Q: What does PBE give for delta-molybdenum mononitride in P63mc, #186 (+0.75% uniaxial deformation along [0001])?
A: The electronic DOS in a window of about ±0.4 eV centered on the Fermi energy is 0.418 states/eV per atom and the uniaxial stress (tension positive) is 4.428 GPa.